First-principles data

Compound & Symmetry & Theory & Directional harmonic mean hole mass ⟨1/m$_h$*⟩⁻¹ [m_0] \\
\hline
Mg$_3$ZnSe$_2$Te$_2$ & C2, monoclinic & LDA+U & 0.436 \\